Calculated properties

Q: What does r2SCAN give for WSnTeSe3 [C2/m] (remark: doubtful: the cell and its end members may not have kept one structure)?
A: The enthalpy of mixing ΔH_mix from the Imma end members WSnTe4 and WSnSe4 is 0.591 meV/atom.

Q: What does r2SCAN give for WSnTe2Se2 [P-1] (remark: doubtful: the cell and its end members may not have kept one structure)?
A: The enthalpy of mixing ΔH_mix from the Imma end members WSnTe4 and WSnSe4 is 5.47 meV/atom.